Calculated properties

When a (100)-oriented surface of delta-HfN (slab: large) is calculated with r²SCAN, the hydrogen adsorption energy calculated with the r²SCAN functional is -0.70 eV.